Calculations on In5 La2 Pt4 (space group Fmmm) with r²SCAN yield a theoretical energy band gap of 0.00 eV. Calculations on KNaLiBr3 (space group P21/m) with HSE06 yield a theoretical energy band gap of 5.54 eV. Calculations on Ge1 Sc1 Tb1 (space group I4/mmm) with r²SCAN (remark: 4f levels left out) yield a theoretical energy band gap of 0.00 eV. Calculations on Fe8 Hf3 Mg1 (space group R3m) with r²SCAN yield a theoretical energy band gap of 0.00 eV. Calculations on Cl8 Pb1 Tl2 (space group C2/m) with HSE06 yield a theoretical energy band gap of 2.89 eV. Calculations on TlAgHfSe2S (space group P21/m) with r²SCAN+rVV10 yield a theoretical energy band gap of 0.89 eV. Calculations on Ca1 Ni1 P2 Rh1 (space group I-4m2) with r²SCAN yield a theoretical energy band gap of 0.00 eV. Calculations on Cs2 I4 In1 Tl1 (space group P2/m) with HSE06 yield a theoretical energy band gap of 3.16 eV. Calculations on C7H8AgN5O3 (space group P-1) with HSE06 yield a theoretical energy band gap of 3.31 eV. With HSE06, we obtain for Co1 Ga1 Ir2 (space group P4/mmm) a theoretical energy band gap of 0.00 eV. Calculations on Al1 Cr2 Si3 (space group P4mm) with HSE06 yield a theoretical energy band gap of 0.00 eV. With HSE06, we obtain for rock-salt AmSe a theoretical energy band gap of 0.00 eV. With HSE06, we obtain for Br8 In3 Tl1 (space group C2/m) a theoretical energy band gap of 3.34 eV. Calculations on FrOH·H2O (space group Cmc21) with HSE06 yield a theoretical energy band gap of 5.49 eV. Calculations on Bi2 Na8 Se1 (space group Immm) with HSE06 yield a theoretical energy band gap of 0.30 eV. With HSE06, we obtain for Ca3 Ge4 (space group P6_3/m) a theoretical energy band gap of 0.70 eV.